Be₂MgS₃(010) surface [#9], MgBeS-terminated, with S beneath by r2SCAN -> outer atoms move out from slab middle (Mg) -0.26 Å, outer atoms move out from slab middle (Be) -0.44 Å, outer atoms move out from slab middle (S) 0.05 Å
frohbergite (FeTe₂), (010)-oriented surface, Te-terminated, with Fe beneath by r2SCAN -> outer atoms move out from slab middle (Te) 0.07 Å
Ca₂S₄Zr(100) surface [#55], S-terminated, with S and Ca beneath by r2SCAN -> outer atoms move out from slab middle (S) -0.10 Å
Mo₂N(010) surface [#60], N-terminated, with 2 Mo beneath by r2SCAN -> outer atoms move out from slab middle (N) -0.02 Å